Computed values

When a cadmium substitutional on silver in chalcopyrite AgGaSe2 (1-in-10 replacement) is calculated with r²SCAN+SOC (remark: doubtful: it includes the strain energy of another functional's geometry), the substitutional energy is 0.31 eV.

We ran MACE-MPA-0 (machine-learned potential) on Nb substituting for Ta (12-fold site) in Ta3B4 (Immm) (1 in 15) and found that its substitutional energy is -0.11 eV.

When a gallium substitutional on germanium in GeNaO5Sb (C2/c, no. 15) (1-in-6 replacement) is calculated with DFT-PBEsol, the substitutional energy is 1.93 eV.

We ran MACE-MPA-0 (machine-learned potential) on Sr substituting for U in UAl2 (Fd-3m) (1 in 8) and found that its substitutional energy is 0.42 eV.